Q: What does PET-OMat-S (machine-learned potential) give for AuPd2Cr (space group P4/mmm)?
A: The B_0 is 121 GPa.